DFT results

Within r²SCAN+D3(BJ), Ag₄Br₂I₃Cl₃ (#8) is found to have a heat of formation of -0.47 eV/atom.